DFT results

A neutral S vacancy (site 5 of 6) in monoclinic Zn₄S₃Se (Cm) (32-atom supercell, referenced to the pure elements) was studied in PBEsol, where its formation energy equals 3.78 eV.
Within HSE06, a neutral Te vacancy (site 1 of 3) in triclinic Sc₅SbTe₅ (P1̄) (33-atom supercell, referenced to the pure elements) (remark: doubtful: it includes the strain energy of another functional's geometry) is found to have a formation energy of 3.95 eV.
Within BLYP, a neutral Se antisite on the Te site (site 2 of 4) in monoclinic In₆GaTe₄Se₃ (Cm) (42-atom supercell, referenced to the pure elements) (remark: doubtful: it includes the strain energy of another functional's geometry) is found to have a formation energy of -0.56 eV.
Within HSE06, a neutral Sb vacancy (next to 4 Al) in monoclinic In₃Al₃As₄Sb₂ (Cm) (36-atom supercell, referenced to the pure elements) (remark: doubtful: it includes the strain energy of another functional's geometry) is found to have a formation energy of 3.84 eV.
Within PBEsol+D3(BJ), a neutral Pb vacancy in RbPb2Br5 (I4/mcm) (32-atom cell, from the pure elements) (remark: doubtful: it includes the strain energy of another functional's geometry) is found to have a formation energy of 4.00 eV.
Within r2SCAN+SOC, a neutral H interstitial in Ca6LaTe8 (I4/mmm) (30-atom cell, from the pure elements) (remark: doubtful: it includes the strain energy of another functional's geometry) is found to have a formation energy of 0.19 eV.
A neutral Co vacancy in tetragonal PrCo₂Si₂ (I4/mmm) (25-atom supercell, referenced to the pure elements) was studied in SevenNet-l3i5 (machine-learned potential), where its formation energy equals 1.44 eV.
A neutral I vacancy (site 3 of 4) in ZrI4 (C2/c) (40-atom cell, Zr-rich) was studied in r2SCAN+rVV10 (remark: doubtful: it includes the strain energy of another functional's geometry), where its formation energy equals 1.27 eV.
Within LDA, a neutral W antisite on the Te site in a sheet of WSTe (48-atom supercell, referenced to the pure elements) (remark: doubtful: it includes the strain energy of another functional's geometry) is found to have a formation energy of 5.08 eV.
Within PBEsol, a neutral W vacancy (site 1 of 2) in orthorhombic W₄MoSi₁₀ (Immm) (30-atom supercell, referenced to the pure elements) is found to have a formation energy of 3.50 eV.
A neutral Si vacancy in Ba2SiSe5 (Cm) (32-atom cell, from the pure elements) was studied in mBEEF (remark: doubtful: it includes the strain energy of another functional's geometry), where its formation energy equals 3.38 eV.
A neutral C interstitial in Si11C (P-4m2) (48-atom cell, Si-rich) was studied in HSE06 (remark: doubtful: it includes the strain energy of another functional's geometry), where its formation energy equals 1.78 eV.
A neutral I vacancy in HfTiI6 (P-31m) (24-atom cell, from the pure elements) was studied in r2SCAN+rVV10 (remark: doubtful: the cells may differ in a second way, such as a distortion that only some of them made, so their differences needn't come from the stated change), where its formation energy equals 2.59 eV.
A neutral Br antisite on the Cl site in trigonal Cs₃ClBr₂ (P3̄m1) (24-atom supercell, referenced to the pure elements) was studied in r2SCAN+D3(BJ), where its formation energy equals 0.27 eV.
Within PBEsol, a neutral Pt vacancy in orthorhombic PtAu₄Ag (Cmmm) (36-atom supercell, referenced to the pure elements) is found to have a formation energy of 0.61 eV.
Within r2SCAN+D4, a neutral F interstitial in Cs3KAu2P2 (Pm) (32-atom cell, from the pure elements) is found to have a formation energy of -4.23 eV.